SrSn2Sb2As4 (space group No. 156) was studied in r2SCAN, where its formation energy equals -0.34 eV/atom.
ScFeP (space group No. 62) was studied in r2SCAN, where its formation energy equals -1.06 eV/atom.
Within r2SCAN+rVV10, NiBBi (space group No. 15) is found to have a formation energy of -0.08 eV/atom.
In2SiS5 (space group No. 1) was studied in r2SCAN+rVV10, where its formation energy equals -0.71 eV/atom.
Mn2TiO6 (space group No. 4) was studied in r2SCAN, where its formation energy equals -2.38 eV/atom.
Within r2SCAN+rVV10, Sn9S19 (space group No. 160) (without spin polarization) is found to have a formation energy of -0.44 eV/atom.
Within r2SCAN, ordered K0.5Na0.5TcO3 (space group No. 225) is found to have a formation energy of -1.78 eV/atom.
Within r2SCAN, La4Fe3ZnSi4 (space group P-42m) is found to have a formation energy of -0.49 eV/atom.
WCr3Pt4 (space group No. 12) was studied in r2SCAN, where its formation energy equals -0.10 eV/atom.
WReB4 (space group No. 187) was studied in r2SCAN, where its formation energy equals -0.40 eV/atom.
Cs5Rb19Te12 (space group No. 189) was studied in PBEsol, where its formation energy equals -0.95 eV/atom.
Within r2SCAN, InWN3 (space group No. 33) is found to have a formation energy of -0.23 eV/atom.